Q: What does r2SCAN on HSE06 geometries give for a Ge–Ga defect pair (Ge_{Al}–Ga_{Al}) in wurtzite aluminium nitride (space group P63mc) (charge 0, spin 1/2, about Cs symmetry, nucleus: Al with 4 N at 1.89 to 1.91 Å, 2.93 Å from the atom with the most spin, mean of 2 alike) (remark: this charge is never the stable one; the isotropic part lacks core polarization)?
A: The isotropic ²⁷Al hyperfine coupling a is -11.5 MHz and the axial ²⁷Al hyperfine coupling b (A∥ = a + 2b) is 1.40 MHz.

Task: estimate the HSE06 (relaxed in HSE06) result for one extra water molecule, undissociated or as two hydroxyl groups, in amorphous Ga-Zn oxide with Ga:Zn = 5:1 (at a site beside a void where it rests at charge 0 as a whole molecule, with O bonded to Ga at 1.96 Å) (remark: a learned potential made the glass; not checked against measurements, and a related check on crystals missed; one site in one model).
Answer: energy as two hydroxyls less that as the whole molecule 0.16 eV

Task: estimate the TASK result for V_C near the interface of SiO2 on the polar faces of 4H-SiC, model 3 (SiO2/4H-SiC(000-1) (C face) interface 2, site in the 4H-SiC 0.7 Å from the interface, 4 Si neighbours) (remark: one site in one model; one charge is only metastable; the defect moves or rebonds away from this site; includes a wider rearrangement of the stack; the same calculation in HSE06 missed its lab check).
Answer: transition level above valence band of 4H-SiC (+1/0) -1.04 eV, transition level above valence band of 4H-SiC (0/-1) 5.20 eV and transition level above valence band of 4H-SiC (0/-2) 3.96 eV

Q: What does RPBE-D3//r2SCAN+rVV10 give for CoCp2 adsorbed on bare In0.5Ga0.5As(110) (molecularly adsorbed at 0.69 per nm²) (remark: the same calculation in r2SCAN+rVV10 missed its lab check; the alloy is an ordered stand-in)?
A: The adsorption energy (negative if bound) is -0.86 eV.

Task: estimate the harmonic transition-state theory on rev-vdW-DF2 result for RuCl4* → RuCl3* + Cl* on Ru/Si-terminated CsCl-type RuSi(110) with 12.3 H/nm² preadsorbed (supercell area of 0.97 nm²) (remark: this method missed its lab check on clean surfaces' barriers; the saddle has no imaginary mode on a rigid slab; the layer rearranges into a higher form than its reference, and a lower one may exist; may be too fast, as any rise to the separated fragments isn't counted).
Answer: log10 of the reaction probability per collision from the gas (300 °C, if the layer doesn't block it) 0.0

Q: What does BEEF-vdW on rescaled rev-vdW-DF2 geometries give for O absorbed interstitially beneath the Si-terminated (021) surface of C49 TiSi2 (axes a < c < b, 1.2 O atoms/nm², most stable site up to 2.37 Å deep) (remark: the same calculation in rev-vdW-DF2 missed its lab check on pure metals; the real surface would probably be partly covered by its own adatoms; metastable, as a structure with a displaced host atom lies lower)?
A: The absorption energy (O taken from gaseous H2O minus H2, negative if exothermic) is 1.21 eV and the energy relative to O on the surface is 2.41 eV.

Q: What does HSE06+D3(BJ)//r2SCAN+rVV10 give for a 4-atom In cluster on monolayer 1T-PtSe2 (unreacted with the surface) (remark: the same calculation in r2SCAN+rVV10 missed its lab check; the program warned about an electronic state)?
A: The energy of the heaped or upright form less the flat-lying form is 0.71 eV.

Task: estimate the PBEsol on HSE06 geometries result for Mg on C's site next to Sn on C's site in C (space group Fd-3m) (charge -1, spin 1/2, about C1 symmetry, nucleus: Sn with 6 C at 1.99 to 2.31 Å and 1 Mg at 2.30 Å, part of the defect, 3.47 Å from the atom with the most spin) (remark: the isotropic part lacks core polarization).
Answer: isotropic ¹¹⁹Sn hyperfine coupling a -77.4 MHz and axial ¹¹⁹Sn hyperfine coupling b (A∥ = a + 2b) -8.12 MHz